Simulation summary

| crystal | space group | case | functional | remark | oxygen-17 hyperfine interaction tensor eigenvalue closest to zero [MHz] | oxygen-17 hyperfine interaction tensor eigenvalue with the middle absolute value [MHz] | oxygen-17 hyperfine interaction tensor eigenvalue farthest from zero [MHz] | core-polarization contribution to the ¹⁷O isotropic hyperfine coupling constant [MHz] |
|---|---|---|---|---|---|---|---|---|
| alpha-quartz SiO2 | P3221 | complex of Cu at an interstitial site and C on the O site, charge 0, spin 1/2, about C1 symmetry, nucleus: O with 2 Si at 1.60 to 1.65 Å, 2.79 Å from the atom with the most spin | HSE06 hybrid DFT | - | -6.16 | -6.59 | -12.4 | 1.17 |
| monoclinic HfO2 | P21/c | Sn on Hf's site next to a vacancy of O, charge +1, spin 1/2, on the O site with 3 Hf at a mean 2.08 Å, about C1 symmetry, nucleus: O with 2 Hf at 2.04 to 2.12 Å and 1 Sn at 2.07 Å, 2.07 Å from the atom with the most spin | HSE06 hybrid DFT | this charge is never the stable one | -53.1 | -53.2 | -94.1 | 10.5 |
| corundum (Al2O3) | - | Fe at an interstitial site, charge -1, spin 1/2, about C1 symmetry, nucleus: O with 3 Al at 1.82 to 1.89 Å and 1 Fe at 1.86 Å, 1.86 Å from the atom with the most spin | HSE06 hybrid DFT | this charge is never the stable one | 19.4 | 31.1 | 48.4 | -3.31 |